Calculated properties

At the r²SCAN level, rhombohedral intermetallic Pa2Fe3Co (R-3m) shows a bulk modulus of 129 GPa. At the r²SCAN level, tetragonal ZrBeP2 (zirconium beryllium phosphide) (I-42d) shows a bulk modulus of 75 GPa. According to r2SCAN+rVV10, Ag3Sc7O12 (P-31m) has a bulk modulus of 130 GPa. At the r²SCAN level, tetragonal Ga3AlN4 (gallium aluminum nitride) (I-42m) shows a bulk modulus of 200 GPa. According to r2SCAN+rVV10, OsGaAs (C2/m) has a bulk modulus of 174 GPa. At the r2SCAN+rVV10 level, cubic IrAsTe (P213) shows a bulk modulus of 158 GPa. At the GGA-PBEsol level, rhombohedral ScZrNb2N4 (scandium zirconium niobium nitride) (R-3m) shows a bulk modulus of 286 GPa. At the GGA-PBEsol level, orthorhombic CaBC5 (Amm2) shows a bulk modulus of 152 GPa.